Crystal; Space group; System; Theory; Calculated smallest direct gap [eV]; measured
zinc-blende cadmium(II) sulfide; F-43m, #216; applied [110]–[001] shear of +4.5%; HSE06; 2.026; unstrained CdS (sphalerite, F-43m): band gap = 2.42 eV (298 K)
Mg3Ga2O6; R3m, #160; -2.4% biaxial strain parallel to (0001), zero out-of-plane strain; TASK; 4.950; -